We ran optB88-vdW on Co_Cu in AlCu [P-6m2] (1/18 substitution) (remark: doubtful: it includes the strain energy of another functional's geometry) and found that its substitutional energy is -0.77 eV.

We ran LDA on a (0001)-oriented surface of Fe2O3 [R-3c] (6.6 Å thick) and found that its electronic density of states near the Fermi level (within about 0.2 eV) is 0.999 states/eV per atom, its spin polarization ratio near the Fermi energy is -67.60 % and its maximum local spin moment is 3.352 Bohr magnetons.